Calculated properties

Within PBE, the (1 0 0) surface plane of LiAl3 (I4/mmm) (8.1 Å thick film) is found to have a work function of 3.99 eV.
The (11-20) surface of NiFe (P-6m2) (8.6 Å film) was studied in PBE, where its work function equals 3.93 eV.
The (0001) surface plane of hexagonal close-packed lithium (5.0 Å thick film) was studied in LDA, where its work function equals 3.51 eV. When Li (phase not stated) is measured, the work function is 2.9 eV (relatively uncertain value, field emission).
The (0001) surface plane of hcp cadmium (P63/mmc) (15.9 Å thick film) was studied in r²SCAN, where its work function equals 3.95 eV. Experiment gives Cd (P63/mmc) a work function of 4.04 eV (approximate, photoelectric threshold).
Within PBEsol, the (0 1 0) surface plane of HfWO4 (Cmmm) (10.4 Å thick film) is found to have a work function of 3.43 eV.
A (10-10) film of CrFe2 (about 10 Å thick ({211} on the underlying cubic axes), with Ni for the outermost Fe) was studied in PBEsol, where its work function equals 5.05 eV.
Within PBE+D3(BJ), a freestanding sheet of SnCuO2 (P4mm) (2-layer-thick film) is found to have a work function of 5.12 eV.
Within LDA, the (001) surface of MoCrSi2 (P21) (4.7 Å film) is found to have a work function of 4.52 eV.
Within PBE, the (001) surface of ZrSi2 (Fddd) (6.7 Å film) is found to have a work function of 3.52 eV. In experiments on ZrSi2 (Cmcm), the work function is 3.8 eV (298 K).
Within r²SCAN+SOC, the (0 1 0) surface plane of HfTiGe2 (P21/m) (11.4 Å thick film) is found to have a work function of 3.72 eV.
Within PBEsol, the (1 1 0) surface plane of Ti3NbN4 (P4/mmm) (10.8 Å thick film) is found to have a work function of 3.01 eV.
Within PBEsol, a thin film exposing the (100) face of TiIrO4 (~10 Å slab cut parallel to {110} of the tetragonal parent structure, with S occupying the outermost O sites) is found to have a work function of 6.22 eV.